First-principles data

PET-OMAD-S (machine-learned potential) run on CaMgBiH (P4/nmm) (remark: without LO-TO splitting) finished: highest phonon wavenumber at q = 0 (without LO–TO splitting) = 763 cm^-1
PBEsol+DMFT run on NiPdZn2As2 (P-4m2) finished: largest long-lived d-shell local moment in the paramagnetic state = 0.049 μB, maximum instantaneous local moment of a d shell = 0.950 μB, quasiparticle mass enhancement = 1.103
PET-OMat-S (machine-learned potential) run on Ga2B6N5P3 (P3m1) finished: atomic volume = 9.6 Å3/atom
HSE06+D3(BJ) run on Zr3Ti3Te4 (Amm2), +2% uniaxial strain along [100] finished: E_strained − E_unstrained = 6.046 meV atom⁻¹, uniaxial stress (+ tensile, − compressive) = 4.530 GPa
r2SCAN run on hexagonal Ga2S3 (P61), +2% biaxial strain in the (0001) plane, other dimensions held finished: distance from gallium to the furthest atom in its first coordination sphere = 2.355 Å
HSE06 run on Be2SnGeAs4 (I-4), (001) plane strained biaxially by +2% finished: ε_⊥ (normal to the (001) plane) = -1.488 %
r2SCAN run on Na2YAgI2Br4 (P1) finished: relative permittivity ε_r (electronic contribution, averaged over directions) = 3.428, orientationally averaged refractive index in the long-wavelength limit = 1.851
SevenNet-0 (machine-learned potential) run on NaLiAu2F8 (C2/m), +3.6% biaxial strain parallel to (001), zero out-of-plane strain finished: lowest Γ-point phonon frequency excluding acoustic modes (imaginary reported as negative) = -104.2 cm^-1